Within r2SCAN, Ga at the Σ9 (221)[1-10] symmetric tilt grain boundary in bcc Mo (substituting for Mo 0.8 Å from the boundary plane, one solute atom per 0.89 nm²) (remark: this method missed its lab check) is found to have an energy change on moving the solute from a substitutional site in bulk Mo to the segregation site of -0.64 eV.